We ran transition-state theory on ωB97M(2)//PBE0-D3(BJ) on the gas-phase reaction Se(NEtMe)2 + H2O → Se(NEtMe)(OH) + HNEtMe (remark: not checked against measurements; the barrier from the reactants' complex may be much higher) and found that its log10 of the rate per molecule in s⁻¹ under 100 Pa of the co-reactant (200 °C) is -11.8, its log10 of the rate per molecule in s⁻¹ under 100 Pa of the co-reactant (300 °C) is -9.4 and its log10 of the rate per molecule in s⁻¹ under 100 Pa of the co-reactant (400 °C) is -7.7. We ran transition-state theory on ωB97M(2)//PBE0-D3(BJ) on the gas-phase reaction HfCp2Cl2 + H2O → HfCp2Cl(OH) + HCl (remark: not checked against measurements; the saddle lies below the separated products; the barrier from the reactants' complex may be much higher) and found that its log10 of the rate per molecule in s⁻¹ under 100 Pa of the co-reactant (200 °C) is -1.7, its log10 of the rate per molecule in s⁻¹ under 100 Pa of the co-reactant (300 °C) is -1.0 and its log10 of the rate per molecule in s⁻¹ under 100 Pa of the co-reactant (400 °C) is -0.6. We ran transition-state theory on ωB97M-V//PBE0-D3(BJ) on the gas-phase reaction W(NEtMe)6 + H2O → W(NEtMe)5(OH) + HNEtMe (remark: not checked against measurements; the barrier from the reactants' complex may be much higher) and found that its log10 of the rate per molecule in s⁻¹ under 100 Pa of the co-reactant (200 °C) is -19.1, its log10 of the rate per molecule in s⁻¹ under 100 Pa of the co-reactant (300 °C) is -15.6 and its log10 of the rate per molecule in s⁻¹ under 100 Pa of the co-reactant (400 °C) is -13.0. When the gas-phase reaction SiCl4 + HF → SiFCl3 + HCl is calculated with transition-state theory on ωB97M-V//PBE0-D3(BJ) (remark: not checked against measurements; the barrier from the reactants' complex may be much higher), the log10 of the rate per molecule in s⁻¹ under 100 Pa of the co-reactant (200 °C) is -9.8, the log10 of the rate per molecule in s⁻¹ under 100 Pa of the co-reactant (300 °C) is -7.5 and the log10 of the rate per molecule in s⁻¹ under 100 Pa of the co-reactant (400 °C) is -5.8. We ran transition-state theory on r2SCAN-D4//PBE0-D3(BJ) on the gas-phase reaction SiH2(NHtBu)2 + HF → SiH2F(NHtBu) + tBuNH2 (remark: not checked against measurements; the barrier from the reactants' complex may be much higher) and found that its log10 of the rate per molecule in s⁻¹ under 100 Pa of the co-reactant (200 °C) is 3.0, its log10 of the rate per molecule in s⁻¹ under 100 Pa of the co-reactant (300 °C) is 2.8 and its log10 of the rate per molecule in s⁻¹ under 100 Pa of the co-reactant (400 °C) is 2.7. When the gas-phase reaction Hf(MeCp)2Me(OMe) + H2O → Hf(MeCp)2Me(OH) + MeOH is calculated with transition-state theory on ωB97M(2)//PBE0-D3(BJ) (remark: not checked against measurements; the barrier from the reactants' complex may be much higher), the log10 of the rate per molecule in s⁻¹ under 100 Pa of the co-reactant (200 °C) is -1.3, the log10 of the rate per molecule in s⁻¹ under 100 Pa of the co-reactant (300 °C) is -0.8 and the log10 of the rate per molecule in s⁻¹ under 100 Pa of the co-reactant (400 °C) is -0.5. We ran transition-state theory on CCSD(T)//ωB97M-V on the gas-phase reaction TiCp2Me2 + H2 → TiCp2HMe + CH4 (remark: not checked against measurements) and found that its log10 of the rate per molecule in s⁻¹ under 100 Pa of the co-reactant (200 °C) is -6.4, its log10 of the rate per molecule in s⁻¹ under 100 Pa of the co-reactant (300 °C) is -4.8 and its log10 of the rate per molecule in s⁻¹ under 100 Pa of the co-reactant (400 °C) is -3.6. We ran transition-state theory on ωB97M(2)//PBE0-D3(BJ) on the gas-phase reaction PF3 + H2O → PF2(OH) + HF (remark: not checked against measurements; the barrier from the reactants' complex may be much higher) and found that its log10 of the rate per molecule in s⁻¹ under 100 Pa of the co-reactant (200 °C) is -12.9, its log10 of the rate per molecule in s⁻¹ under 100 Pa of the co-reactant (300 °C) is -10.2 and its log10 of the rate per molecule in s⁻¹ under 100 Pa of the co-reactant (400 °C) is -8.2.